Simulation summary

- hexagonal As1 Pt1 (No. 194), (10-10)-oriented surface, film thickness 10.1 Å: r²SCAN+D3(BJ) electron work function 4.9 eV
- cubic Al1 In1 Sc1 Y1 (No. 216), (110)-oriented surface, film thickness 10.0 Å: r2SCAN electron work function 3.5 eV
- monoclinic Co2 La6 N1 (No. 12), (010)-oriented surface, film thickness 5.7 Å: WC electron work function 1.6 eV
- CoAg2Cu3 (P-3m1), (10-10) surface, 4.6 Å film: r2SCAN electron work function 4.5 eV
- trigonal Mo2 Zn1 (No. 164), (10-10)-oriented surface, film thickness 19.1 Å: r2SCAN electron work function 3.9 eV
- rhodium metal (Rh), (0001) surface slab, ca. 13 Å thick, outermost rhodium exchanged for ruthenium: HSE06 electron work function 5.2 eV
- orthorhombic La1 Ni2 Zn5 (No. 71), (010)-oriented surface, film thickness 3.6 Å: mBEEF electron work function 3.7 eV
- orthorhombic Mo1 O8 V1 W2 (No. 65), (010)-oriented surface, film thickness 6.8 Å: PBEsol electron work function 5.6 eV
- NbRh3 (Pm-3m), (311) surface, 5.8 Å film: r²SCAN+rVV10 electron work function 4.3 eV
- monoclinic Ag1 Cu4 (No. 12), (001)-oriented surface, film thickness 12.4 Å: HSE06 electron work function 4.1 eV
- Ni5GeS2 (I4/mmm), sheet, 2 layers: rVV10 electron work function 5.3 eV
- tetragonal Ag1 Au2 Ba1 Ga1 (No. 119), (100)-oriented surface, film thickness 6.7 Å: HSE06 electron work function 3.5 eV